Simulation summary

| crystal | space group | case | theory | remark | result |
|---|---|---|---|---|---|
| Br/Si(100) at a coverage of 13.5 nm⁻² (substrate initially bare with p(2×2) buckled dimers) | - | recoil ejection of Si2Br5 from the surface, entire Si2Br5 fragment knocked perpendicularly away from the surface, initially held by 1 Si–Si bond with its Si atom 3.48 Å lower than the highest atom, lateral cell area 1.18 nm², 0 K | r²SCAN | - | length of its Si-Si bond to the surface (before the kick) 2.46 Å; Si-Si bond length within the group (before the kick) 2.40 Å; mean silicon-bromine bond length within the group before the kick 2.22 Å; net charge of the group from Bader analysis before the impulse -0.02 e |
| pristine β-Ga2O3(010) | - | band of the Ga-O stretch of O bonded to Ga and Mo (one mode per cell) at the reacting site after the step MoO2Cl2 → MoO2Cl* + Cl*, 1.4 nm² per periodic cell | GGA-PBEsol | not checked against measurements; other bonds also changed, which the equation doesn't show; the product may have lower forms | absolute IR intensity A per cell (E-field perpendicular to the surface) 4.4 km/mol |
| W(110), with half a layer of O in threefold hollows (2×1) | - | band of the symmetric W-N stretch of N bonded to two C and two W (mixed with the torsion of CH3 bonded to N; one mode per cell) at the reacting site after the step SiMe3(NMe2) → SiMe3* + NMe2*, 1.1 nm² cell | rev-vdW-DF2 | such values missed their lab check in r2SCAN+rVV10; the product may have lower forms | harmonic vibrational wavenumber ν̃ 320 cm-1 |
| AlRu | No. 221 | tantalum atoms randomly occupying aluminum lattice sites, 6.1 defects per 100 lattice sites, i.e. 12% of the Al sublattice | LDA on PBEsol geometries | - | N(EF) 0.73 states/(eV atom) |